A (10-10) slab of Rb2NaRhBr6 (about 13 Å thick (on the ordered crystal's own axes)) was studied in LDA, where its computed E_gap equals 1.5 eV.